(101) surface of α-cristobalite SiO2 with a single-silanol density of 4.9 nm⁻², C atom (in C10H24MoN3; bonded to 3 H and N; one of 2 alike) of the adsorbed product of the step O-H* + Mo(NtBu)2(NMe2)2 → O-Mo(NtBu)2(NMe2)* + HNMe2, coverage 0.61 × 10¹⁴ cm⁻² by r2SCAN+rVV10 (remark: the product may have lower forms) → minimum bond distance r_min(C–H) 1.09 Å, C-H bond length (max) 1.10 Å, C–N bond length 1.45 Å, height above the topmost non-hydrogen atom of the adsorbate-free surface 2.7 Å